HSE06 at r²SCAN's lattice predicts that Al on Hf's site next to N on O's site in HfZrO4 [Pc] (polar orthorhombic phase, Hf and Zr in alternate (001) planes, charge +3, at a 3-fold site of O, C1 symmetry) has a mean N–O distance (defect N to 2 O neighbours) of 1.328 Å and a mean Al–O distance (defect Al to 3 O neighbours) of 1.825 Å.

r²SCAN predicts that an Y vacancy defect adjacent to N at the O position (Vac_Y–N_O) in cubic Y2O3 (charge state +2, C1 symmetry) has a mean N–O distance (defect N to 2 O neighbours) of 1.262 Å and a net spin magnetic moment of 0 Bohr magnetons.